{"compound": "Pd2YZn", "space_group": "R-3m", "method": "PET-OMAD-S (machine-learned potential)", "remark": "without LO-TO splitting", "maximum zone-center phonon frequency (no LO-TO splitting) [cm^-1]": 200}
{"compound": "CuO2 (copper dioxide)", "space_group": "R-3m", "method": "LDA", "density of states N(E) averaged over approximately EF ± 0.2 eV [states/eV per atom]": 0.843, "mean Fermi velocity ⟨vF⟩ [10⁵ m/s]": 2.400}